Simulation summary

(CH3)2NNH2* → CH3N(CH2)NH2* + H* step on an Ru(0001) slab with 3.1 Me-amd per nm² already adsorbed, 1.59 nm² cell, Me-amd: N,N'-dimethylacetamidinate
functional: r²SCAN+rVV10//rev-vdW-DF2
remark: the same calculation in rev-vdW-DF2 missed its lab check on clean surfaces' barriers; any barrier to entering the layer is left out
apparent activation energy relative to the gas-phase reactant: -0.06 eV

reaction Ru(C6H6)(chd)* → Ru(C6H6)* + chd* on Al-terminated RuAl(100) precovered with 4.3 C2H5 per nm², 1.61 nm² cell, chd: 1,3-cyclohexadiene
functional: RPBE//rev-vdW-DF2
remark: only an estimate, as no saddle converged
apparent activation energy relative to the gas-phase reactant: 8.14 eV

reaction Cu(P(CH3)3)(Cp)* → Cu(cyclo[CCHCHCHCH])(P(CH3)3)* + H* on Cu(111)
functional: RPBE//rev-vdW-DF2
apparent activation energy relative to the gas-phase reactant: 1.47 eV

Al(CH3)3(ads) → Al(CH3)2(ads) + CH3(ads) on Al3Ta(110) (Al termination, I precoverage 5.7 nm⁻²), supercell area of 1.4 nm²
functional: RPBE//rev-vdW-DF2
remark: any barrier to entering the layer is left out; only an estimate, as no saddle converged
apparent activation energy relative to the gas-phase reactant: 0.62 eV

formation of SiH2Cl* and Cl* from SiH2Cl2* on the Ni/Si-terminated NiSi(111) slab with CH2CHCH2 preadsorbed at a surface density of 1.7 nm⁻², supercell area of 1.16 nm²
functional: RPBE//rev-vdW-DF2
remark: any barrier to entering the layer is left out; the saddle is mainly another motion than the bond's breaking
apparent activation energy relative to the gas-phase reactant: 0.59 eV

the reaction SiH3N(CH3)2* → N(CH3)2* + SiH3* on Ni-terminated δ-Ni2Si(100) (axes b < a < c) precovered with 5.7 Cl per nm², 1.05 nm² cell
functional: RPBE//rev-vdW-DF2
remark: the layer rearranges into a higher form than its reference, and a lower one may exist
apparent activation energy relative to the gas-phase reactant: 0.89 eV
transition-state destabilisation relative to the clean surface, both energies referenced to the gas (positive = less stable): 0.98 eV

reaction Ni(acac)2* → Ni(CH3C(O)CC(CH3)O)(acac)* + H* on Al/Ni-terminated NiAl(110) precovered with 1.8 CH3CH(CH2)CH3 per nm², 1.64 nm² cell, acac: acetylacetonate
functional: rev-vdW-DF2
remark: this method missed its lab check on clean surfaces' barriers; any barrier to entering the layer is left out
apparent activation energy relative to the gas-phase reactant: -0.08 eV

the reaction CH3CH(CH3)OH* → CH3CH(CH2)OH* + H* on Mo(110) precovered with 10.7 O per nm², 1.12 nm² cell
functional: optB88-vdW//rev-vdW-DF2
remark: the same calculation in rev-vdW-DF2 missed its lab check on clean surfaces' barriers; the layer has a lower arrangement that the search missed; the barrier may be too high, as the path starts above the reactants' lowest state; any barrier to entering the layer is left out
apparent activation energy relative to the gas-phase reactant: 0.07 eV

reaction Rh(acac)3* → Rh(CH3C(O)CHC(CH2)O)(acac)2* + H* on Rh(211) precovered with 11.2 B per nm², 1.78 nm² cell, acac: acetylacetonate
functional: r²SCAN+rVV10//rev-vdW-DF2
remark: the same calculation in rev-vdW-DF2 missed its lab check on clean surfaces' barriers; the slab's lower magnetic state isn't used
apparent activation energy relative to the gas-phase reactant: -2.31 eV
transition-state destabilisation relative to the clean surface, both energies referenced to the gas (positive = less stable): 0.95 eV

Ir(CH2CHCH2)3* → Ir(CH2CHCH2)2* + CH2CHCH2* on Ir(211) with 2.2 CH2CHCH2/nm² preadsorbed, supercell area of 1.82 nm²
functional: RPBE//rev-vdW-DF2
remark: the top lies below the separated reactants or products
apparent activation energy relative to the gas-phase reactant: 1.06 eV
transition-state destabilisation relative to the clean surface, both energies referenced to the gas (positive = less stable): 3.76 eV

the reaction SiI3CH3* → SiI2CH3* + I* on Sc/Si-terminated ScSi(010) (axes c < a < b)
functional: RPBE//rev-vdW-DF2
remark: it probably has a faster way to split; an earlier saddle may be higher; a reactant or product has no intact minimum
apparent activation energy relative to the gas-phase reactant: -1.68 eV

reaction SiH2Cl2* → SiHCl2* + H* on Si-terminated C54-TiSi2(111) precovered with 3.9 (Cp) per nm², supercell area of 1.82 nm²
functional: RPBE//rev-vdW-DF2
remark: the layer has a lower arrangement that the search missed; the barrier may be too high, as the path starts above the reactants' lowest state; the surface itself rearranges; the layer rearranges into a higher form than its reference, and a lower one may exist; the saddle is mainly another motion than the bond's breaking
apparent activation energy relative to the gas-phase reactant: 2.03 eV

the reaction TaF5* → TaF4* + F* on Si-terminated TaSi2(10-12) precovered with 15.7 F per nm², 1.53 nm² cell
functional: r²SCAN+rVV10//rev-vdW-DF2
remark: the same calculation in rev-vdW-DF2 missed its lab check on clean surfaces' barriers; the layer has a lower arrangement that the search missed; the surface itself rearranges; counts from the reactant's rearranged layer; the search may have missed a lower arrangement of the layer; may include a further rebuilding of the surface; any barrier to entering the layer is left out
apparent activation energy relative to the gas-phase reactant: -0.36 eV

reaction Co(iPr-amd)2* → Co(CH3CH(CH3)NC(CH2)NCH(CH3)CH3)(iPr-amd)* + H* on Si-terminated CoSi2(111) precovered with 6.1 Co per nm², 1.49 nm² cell, iPr-amd: N,N'-diisopropylacetamidinate
functional: RPBE//rev-vdW-DF2
remark: the program warned about an electronic state; may be bound too weakly, as this method favours another spin
apparent activation energy relative to the gas-phase reactant: 1.31 eV

Al(CH3)3(ads) → Al(CH3)2(ads) + CH3(ads) on the Al-terminated (110) surface of Al3Ti at a CH3CH(CH3)O precoverage of 3.6 nm⁻², supercell area of 1.4 nm²
functional: r²SCAN+rVV10//rev-vdW-DF2
remark: the same calculation in rev-vdW-DF2 missed its lab check on clean surfaces' barriers; the saddle has no imaginary mode on a rigid slab; the layer rearranges into a higher form than its reference, and a lower one may exist
apparent activation energy relative to the gas-phase reactant: 0.07 eV

reaction CoCp2* → Co(cyclo[CCHCHCHCH])(Cp)* + H* on Co/Si-terminated CoSi(100) precovered with 6.4 Cl per nm², supercell area of 1.56 nm²
functional: r²SCAN+rVV10//rev-vdW-DF2
remark: the same calculation in rev-vdW-DF2 missed its lab check on clean surfaces' barriers; any barrier to entering the layer is left out; the slab's lower magnetic state isn't used
apparent activation energy relative to the gas-phase reactant: -1.52 eV

Cu(hfac)(cod)* → Cu(cyclo[CCH2CH2CHCHCH2CH2CH])(hfac)* + H* on Al-terminated θ-CuAl2(001) at 3.8 C2H5 per nm² precoverage, 1.83 nm² cell, cod: 1,5-cyclooctadiene, hfac: hexafluoroacetylacetonate
functional: optB88-vdW//rev-vdW-DF2
remark: the same calculation in rev-vdW-DF2 missed its lab check on clean surfaces' barriers; the barrier may be too high, as the path starts above the reactants' lowest state; the surface itself rearranges; the layer rearranges into a higher form than its reference, and a lower one may exist
apparent activation energy relative to the gas-phase reactant: -1.40 eV

dissociation of SiH3CH3* into SiH2CH3* and H* on the Si-terminated (112) surface of tetragonal MoSi2 precovered with 16.9 Si/nm², supercell area of 1.24 nm²
functional: r²SCAN+rVV10//rev-vdW-DF2
remark: the same calculation in rev-vdW-DF2 missed its lab check on clean surfaces' barriers; the layer has a lower arrangement that the search missed; the surface itself rearranges; counts from the reactant's rearranged layer
apparent activation energy relative to the gas-phase reactant: 0.02 eV
transition-state destabilisation relative to the clean surface, both energies referenced to the gas (positive = less stable): -0.03 eV

reaction AlH3(N(CH3)3)* → AlH3* + N(CH3)3* on Al/Rh-terminated RhAl(110) precovered with 15.8 Al per nm², supercell area of 1.01 nm²
functional: optB88-vdW//rev-vdW-DF2
remark: the same calculation in rev-vdW-DF2 missed its lab check on clean surfaces' barriers; the barrier may be too high, as the path starts above the reactants' lowest state; the surface itself rearranges
apparent activation energy relative to the gas-phase reactant: -0.62 eV
transition-state destabilisation relative to the clean surface, both energies referenced to the gas (positive = less stable): 1.52 eV